Simulation summary

| formula | system | method | remark | segregation energy from the film's middle (negative if favorable) [eV per Ba] |
|---|---|---|---|---|
| polar o-phase (Pca21) HfO2 (001) film with 6 layers of metal ions and vacuum on both sides | P ∥ c, 1×2 supercell of area 52 Å², 2 OH⁻/H⁺ adsorbate pairs on the +/− polar faces, 1 Ba on Hf sites plus 1 V_O, dopants in the first cation layer at the + face | LDA on r²SCAN+rVV10 geometries | the same calculation in r2SCAN+rVV10 missed its lab check; the doped film is only metastable with the dopants in the middle; includes a lasting rearrangement of the host with the dopants in the middle | -2.218 |